Simulation summary

According to DFT-r2SCAN, ordered Ba1.5Ca0.5SiO4 (space group P-3m1, No. 164) has a Pugh's ductility index (B/G) of 1.74, a longitudinal sound velocity vL of 5.70 km/s, a sound velocity vT (shear mode) of 3.25 km/s, an average acoustic velocity of 3.62 km/s, a θD of 434 K and a minimum lattice thermal conductivity of 1.1 W/mK.

At the DFT-r2SCAN level, K-phase YSiO2N (space group C2/c, No. 15) shows a calculated volume deformation potential of the minimum direct band gap of -0.81 eV and a bulk modulus (K) of 116 GPa.

At the DFT-r2SCAN level, La3Cu4Ga2 (space group C2/m) shows a dNN(Cu–Ga) of 2.53 Å and a dNN(La–Cu) of 2.97 Å.

At the DFT-HSE06 level, C3H5NO2SZn (space group P2_12_12_1, No. 19) shows a calculated electronic band gap of 5.6 eV.

According to DFT-r2SCAN, ordered MgTe0.5Se0.5 (space group R-3m, No. 166) has an atomic volume of 23 A^3/atom.

At the DFT-r2SCAN level, La2Co15Cu2 (space group R-3m, No. 166) shows an atomic volume of 13 A^3/atom.

At the DFT-HSE06 level, Rb2MnF6 (space group P63mc) shows a calculated direct band gap of 5.78 eV.

At the r2SCAN+rVV10 level, C12H11BrN2O (space group P-1, No. 2) shows an electron density-of-states effective mass of 2.3 m_0, a 300 K effective density of conduction-band states NC of 8.7e+19 cm^-3, a ΔE to next CB of 0.37 eV, a hole mass of 6.6 m_0, a density of states effective mass of holes of 7.6 m_0 and a 300 K effective density of valence-band states NV of 5.3e+20 cm^-3.